Simulation summary

[r2SCAN+rVV10//rev-vdW-DF2] Rh(CH₂CHCH₂)(CO)₂* → Rh(CO)₂* + CH₂CHCH₂* on Rh(211) with 1.9 CH₂CHCH₂/nm² preadsorbed, surface cell area 1.07 nm² (remark: the same calculation in rev-vdW-DF2 missed its lab check on clean surfaces' barriers; the layer rearranges into a higher form than its reference, and a lower one may exist; the slab's lower magnetic state isn't used): Ea from the adsorbed reactant = 0.06 eV, transition-state energy relative to the gas-phase reactant = -4.02 eV
[rev-vdW-DF2] the reaction N2O* → N2* + O* on Ir(111) precovered with 1.9 hfac per nm², 1.61 nm² cell, hfac: hexafluoroacetylacetonate (remark: this method missed its lab check on clean surfaces' barriers): Ea from the adsorbed reactant = 0.05 eV, activation energy of the reverse reaction from the separately adsorbed products = 2.19 eV, transition-state energy relative to the gas-phase reactant = -0.39 eV
[r2SCAN+rVV10//rev-vdW-DF2] decomposition of surface-bound SiBrCl to surface-bound SiBr and Cl on Si-terminated ZrSi₂(021) (c < a < b) (remark: the same calculation in rev-vdW-DF2 missed its lab check; the saddle is mainly another motion than the bond's breaking): Ea from the adsorbed reactant = 0.34 eV
[r2SCAN+rVV10//rev-vdW-DF2] reaction Mo((CH3)3CN)2(CH3NCH2)(N(CH3)2)* → Mo((CH3)3CN)2(N(CH3)2)* + CH3NCH2* on Mo/Si-terminated tetragonal MoSi2(110) (remark: the same calculation in rev-vdW-DF2 missed its lab check; the barrier may be too low, as DFT didn't follow the whole path): Ea from the adsorbed reactant = 0.39 eV